First-principles data

Compound; System; Method; Remark; In(attacked)–O(leaving) distance [Å]; d(In–N) between the attacked atom and the N from the molecule [Å]; Distance between the N of the molecule and the transferred H [Å]; O···H distance (leaving atom to transferred atom) [Å]
glassy InGaZnO₄; reaction In-O + NH3 → In-NH2 + H-O of one molecule with one In-O bond, at one 2.13 Å bond picked as typical, with the attacked In bonded to 5 O, and the leaving O to 1 Ga, 2 Zn and 1 In at angles of 110°, 114° and 116° to the bond, in the product; r²SCAN+rVV10; "a learned potential made the glass; other bonds change too"; 3.54; 2.20; 1.92; 0.97